ordered Ta0.5Nb0.5P [Pmm2, #25], under biaxial strain of -3% in the (001) plane by PET-OMAD-S (machine-learned potential) → mean atomic volume 15.1 A^3/atom
Ni2TiAl [Fm-3m] by PET-OMat-S (machine-learned potential) → mean atomic volume 12.7 A^3/atom